Simulation summary

Task: estimate the r2SCAN-D4//PBE0-D3(BJ) result for the gas-phase reaction MoO2(tBu-amd)2 + H2 → MoO2H(tBu-amd) + HtBu-amd (tBu-amd: N,N'-di-tert-butylacetamidinato) (remark: not checked against measurements).
Answer: activation enthalpy at 298 K (one step, from separated reactants) 128.3 kJ/mol

Q: What does r2SCAN+rVV10 give for a surface Hf atom (bonded to 7 O, and to F of the adsorbate; 1.9 Å below the adsorbate-free surface's top heavy atom) beside intact adsorbed MoF6 on hydroxylated m-HfO2(-111) with terminal and bridging OH coverages of 2.3 and 2.3 nm⁻² (adsorbate coverage of 0.76 per nm²) (remark: partly dissociated, with a bond stretched by over 18%)?
A: The shortest bond length Hf-O is 2.00 Å, the longest bond length Hf-O is 2.40 Å and the bond length Hf-F (to the adsorbate) is 2.13 Å.

Task: estimate the DD-PBE0 on HSE06 geometries result for As on N's site in beta-Si3N4 in P63/m (charge -1, spin 1/2, on the N site with 3 Si at a mean 1.74 Å, about C1 symmetry) (remark: this charge is never the stable one).
Answer: net spin on all the As atoms 0.01 electrons, net spin on all the N atoms 0.36 electrons and net spin on all the Si atoms 0.63 electrons

Q: What does transition-state theory on ωB97M(2)//PBE0-D3(BJ) give for the gas-phase reaction W(OMe)5 → WH(OMe)4 + HCHO (remark: not checked against measurements; the saddle lies below the separated products; the functionals disagree widely)?
A: The log10 of the high-pressure rate constant in s⁻¹ (200 °C) is -9.3, the log10 of the high-pressure rate constant in s⁻¹ (300 °C) is -5.5 and the log10 of the high-pressure rate constant in s⁻¹ (400 °C) is -2.7.

Task: estimate the DD-PBE0 on HSE06 geometries result for the complex formed by an Al substitutional on Hf and an O vacancy defect in HfO4Zr in Pc, no. 7 (polar orthorhombic phase, Hf and Zr in alternate (001) planes, charge +2, spin 1/2, on the O site with 2 Hf and 2 Zr at a mean 2.19 Å, about C1 symmetry, nucleus: Hf with 7 O at 2.05 to 2.29 Å, 3.75 Å from the atom with the most spin).
Answer: net spin on the atom (in its Voronoi cell) -0.001 electrons

Task: estimate the r²SCAN result for Ti segregated at the Σ7 (21-30)[0001] symmetric tilt grain boundary in hcp Ru (solute replacing Ru at 2.7 Å from the GB plane, coverage of 1 atom per 0.61 nm²) (remark: this method missed its lab check).
Answer: segregation energy from a substitutional site in bulk Ru (negative if bound) -0.54 eV

Q: What does r2SCAN+rVV10 give for a C atom (in C5H2F6O2; bonded to 3 F and C; one of 2 alike) of reacted hexafluoroacetylacetone (enol) (inserted into a surface Si-Si bond) on OH/H-terminated Si(100)-(2×1) (one of each per dimer, all OH on the same side of the dimer row) (adsorbate coverage of 0.85 per nm²) (remark: other products may be lower)?
A: The bond length C-F is 1.34 Å, the bond length C-C is 1.54 Å and the height above the adsorbate-free surface's top heavy atom is 1.1 Å.

Task: estimate the DD-PBE0 result for N_O in a-In2O3 (4-fold O site, pre-defect In–O distances 2.12/2.12/2.18/2.25 Å) (remark: a learned potential made the glass; not checked against measurements, and a related check on crystals missed; one site in one model).
Answer: transition level below conduction band (+1/-1) 0.92 eV and transition level above valence band (+1/-1) 1.75 eV

Q: What does CCSD(T)//ωB97X-D3(BJ) give for the gas-phase dissociative electron attachment e⁻ + SiH3(Me-amd) → SiH3⁻ + Me-amd (Me-amd: N,N'-dimethylacetamidinato) (remark: not checked against measurements)?
A: The thermochemical threshold energy at 0 K is 2.56 eV.

Q: What does r2SCAN+rVV10 give for the reaction O-H* + HfCl4 → O-HfCl3* + HCl at a full inhibitor layer of bis(dimethylamino)dimethylsilane (bound by SiMe2(NMe2)2 + H* → SiC4H12N* + C2H7N; 0.7 per nm²) on model SiOCH: methylated a-SiO2, 2.8 Si-CH3 nm⁻², 1.4 OH nm⁻² (1.45 nm² supercell) (remark: not checked against measurements; one patch of a glass that a learned potential made; the slab may have a lower form)?
A: The transition-state energy (relative to the separated reactants) is 0.21 eV, the activation barrier (from the adsorbed state) is 0.69 eV, the shift of the transition-state energy by the inhibitor (inhibited less uninhibited surface, each at its best site) is 0.50 eV, the reaction energy (from the separated reactants to the adsorbed products) is -0.04 eV and the reaction energy (from the separated reactants to the separated products) is 0.32 eV.

Task: estimate the r2SCAN ΔSCF on r2SCAN+rVV10 geometries result for a surface Al atom (bonded to 3 O, and to N of the adsorbate; 0.3 Å above the adsorbate-free surface's top heavy atom; one of 2 alike) beside intact adsorbed SiMe2(NMe2)2 on bare (0001) surface of α-Al2O3 (adsorbate coverage of 0.73 per nm²) (remark: its lab check passed, but had no case like this; its calibration, in a metal, may not carry over; at best metastable, as a reacted form is lower).
Answer: core-level Al 2p3/2 binding energy (from the vacuum level of the adsorbate-free surface, calibrated to one measured line) 78.29 eV

Q: What does r2SCAN-D4//ωB97X-D3(BJ) give for the gas-phase dissociative electron attachment e⁻ + TaO(OH) → Ta(OH) + O⁻ (remark: not checked against measurements)?
A: The thermochemical threshold energy at 0 K is 7.05 eV.